Calculated properties

Q: What does r2SCAN+rVV10 on rev-vdW-DF2 geometries give for an ordered monolayer of the amine C4H11N (R-NH2 → RNH2*, R = butyl) on bare Ru(10-10) (3.49 molecules per nm², 2 per cell) (remark: this kind of calculation missed its lab check; such changes were mostly too negative)?
A: The change in work function on coating is -2.66 eV.